Computed values

When the band of the Hf-N stretch of N bonded to two C and Hf (mixed with the rock of CH3 bonded to N; symmetric N-C stretch of CH3 bonded to N; 2 modes per cell) at the reacting site after the step B-O-H* + Hf(NMe2)4 → B-O-Hf(NMe2)3* + HNMe2 (earlier: BCl3 binds at O-H and loses Cl as HCl, then H2O replaces the grafted group's Cl with OH, releasing HCl (twice)) on α-cristobalite SiO2(101) surface with 4.9 single silanol groups per nm² (computational cell 1.6 nm² in area) is calculated with r2SCAN+rVV10 (remark: not checked against measurements; the product may have lower forms), the I_IR per cell (E ⊥ surface) is 37 km/mol.